intermetallic W3NiRh4 [No. 139] was studied in r2SCAN, where its number of 5d electrons per tungsten atom in filled states equals 4.8, its mean energy of the filled tungsten 5d states measured from the Fermi level equals -3.24 eV, its number of 3d electrons per nickel atom in filled states equals 8.8, its mean energy of the filled nickel 3d states measured from the Fermi level equals -1.84 eV, its number of 4d electrons per rhodium atom in filled states equals 8.2 and its mean energy of the filled rhodium 4d states measured from the Fermi level equals -3.40 eV.
K3NpO2F5 [No. 141] was studied in r2SCAN+U, where its number of 2p electrons per oxygen atom in filled states equals 4.3, its normalized first moment of the occupied O 2p projected density of states about the VBM equals -2.48 eV, its number of 2p electrons per fluorine atom in filled states equals 5.6 and its normalized first moment of the occupied F 2p projected density of states about the VBM equals -2.38 eV.
Within r2SCAN, intermetallic FeNiCu [No. 44] is found to have a number of 3d electrons per iron atom in filled states of 6.7, a mean energy of the filled iron 3d states measured from the Fermi level of -3.24 eV, a number of 3d electrons per nickel atom in filled states of 8.9, a mean energy of the filled nickel 3d states measured from the Fermi level of -2.14 eV, a number of 3d electrons per copper atom in filled states of 9.7 and a mean energy of the filled copper 3d states measured from the Fermi level of -3.36 eV.
Zr3IBr7 [No. 156] was studied in r2SCAN+rVV10, where its number of 4d electrons per zirconium atom in filled states equals 2.8, its number of 5p electrons per iodine atom in filled states equals 5.0, its normalized first moment of the occupied I 5p projected density of states about the VBM equals -3.72 eV, its number of 4p electrons per bromine atom in filled states equals 5.3 and its normalized first moment of the occupied Br 4p projected density of states about the VBM equals -3.75 eV.
intermetallic Ag3In [No. 139] was studied in r2SCAN, where its number of 4d electrons per silver atom in filled states equals 9.8, its mean energy of the filled silver 4d states measured from the Fermi level equals -5.11 eV, its number of 5s electrons per indium atom in filled states equals 1.4, its mean energy of the filled indium 5s states measured from the Fermi level equals -5.99 eV, its number of 5p electrons per indium atom in filled states equals 2.6 and its mean energy of the filled indium 5p states measured from the Fermi level equals -3.26 eV.
Within r2SCAN, intermetallic Ti7In5 [No. 12] is found to have a number of 3d electrons per titanium atom in filled states of 2.9, a mean energy of the filled titanium 3d states measured from the Fermi level of -1.18 eV, a number of 5s electrons per indium atom in filled states of 1.1, a mean energy of the filled indium 5s states measured from the Fermi level of -6.03 eV, a number of 5p electrons per indium atom in filled states of 2.4 and a mean energy of the filled indium 5p states measured from the Fermi level of -2.92 eV.
AgCdRhF6 (silver cadmium rhodium fluoride) [No. 102] was studied in r2SCAN, where its number of 2p electrons per fluorine atom in filled states equals 5.7 and its normalized first moment of the occupied F 2p projected density of states about the VBM equals -4.68 eV.
C12H12CdI2N6 [No. 2] was studied in r2SCAN+rVV10, where its number of 4d electrons per cadmium atom in filled states equals 10, its normalized first moment of the occupied Cd 4d projected density of states about the VBM equals -7.67 eV, its number of 2p electrons per carbon atom in filled states equals 2.5, its normalized first moment of the occupied C 2p projected density of states about the VBM equals -5.55 eV, its number of 2p electrons per nitrogen atom in filled states equals 3.3 and its normalized first moment of the occupied N 2p projected density of states about the VBM equals -4.35 eV.
TmPS [No. 62] was studied in r2SCAN, where its number of 5d electrons per thulium atom in filled states equals 2.0, its number of 3p electrons per phosphorus atom in filled states equals 3.5, its number of 3p electrons per sulfur atom in filled states equals 4.7 and its normalized first moment of the occupied S 3p projected density of states about the VBM equals -3.07 eV.
intermetallic ScTiZn6 [No. 187] was studied in r2SCAN, where its number of 3d electrons per scandium atom in filled states equals 2.5, its mean energy of the filled scandium 3d states measured from the Fermi level equals -1.78 eV, its number of 3d electrons per titanium atom in filled states equals 3.4, its mean energy of the filled titanium 3d states measured from the Fermi level equals -1.41 eV, its number of 3d electrons per zinc atom in filled states equals 10 and its mean energy of the filled zinc 3d states measured from the Fermi level equals -7.52 eV.
Li2La2Rh4B (lithium lanthanum rhodium boride) [No. 139] was studied in r2SCAN, where its number of 5d electrons per lanthanum atom in filled states equals 2.3, its mean energy of the filled lanthanum 5d states measured from the Fermi level equals -2.61 eV, its number of 4f electrons per lanthanum atom in filled states equals 0.3, its mean energy of the filled lanthanum 4f states measured from the Fermi level equals -1.95 eV, its number of 4d electrons per rhodium atom in filled states equals 8.4 and its mean energy of the filled rhodium 4d states measured from the Fermi level equals -2.43 eV.
Ac3MnRe2N8 (actinium manganese rhenium nitride) [No. 164] was studied in r2SCAN, where its number of 5d electrons per rhenium atom in filled states equals 4.3, its mean energy of the filled rhenium 5d states measured from the Fermi level equals -6.53 eV, its number of 2p electrons per nitrogen atom in filled states equals 3.9 and its mean energy of the filled nitrogen 2p states measured from the Fermi level equals -4.83 eV.
Within r2SCAN+rVV10, K2NaLiSe2 (potassium sodium lithium selenide) [No. 72] is found to have a number of 3p electrons per potassium atom in filled states of 6.0, a normalized first moment of the occupied K 3p projected density of states about the VBM of -13.41 eV, a number of 4p electrons per selenium atom in filled states of 5.4 and a normalized first moment of the occupied Se 4p projected density of states about the VBM of -0.81 eV.
CsKTlCl3 [P21/m] was studied in r2SCAN+rVV10, where its number of 6p electrons per thallium atom in filled states equals 0.8, its number of 3p electrons per chlorine atom in filled states equals 5.7 and its normalized first moment of the occupied Cl 3p projected density of states about the VBM equals -1.31 eV.
NdBO3 [P-1] was studied in r2SCAN, where its number of 5d electrons per neodymium atom in filled states equals 1.1, its normalized first moment of the occupied Nd 5d projected density of states about the VBM equals -2.93 eV, its number of 2p electrons per boron atom in filled states equals 1.0, its normalized first moment of the occupied B 2p projected density of states about the VBM equals -4.11 eV, its number of 2p electrons per oxygen atom in filled states equals 4.9 and its normalized first moment of the occupied O 2p projected density of states about the VBM equals -2.43 eV.
Ba6N3H2Cl [P-3m1] was studied in r2SCAN+rVV10, where its number of 5p electrons per barium atom in filled states equals 6.0, its normalized first moment of the occupied Ba 5p projected density of states about the VBM equals -12.52 eV, its number of 2p electrons per nitrogen atom in filled states equals 4.7, its normalized first moment of the occupied N 2p projected density of states about the VBM equals -0.49 eV, its number of 1s electrons per hydrogen atom in filled states equals 1.6 and its normalized first moment of the occupied H 1s projected density of states about the VBM equals -2.80 eV.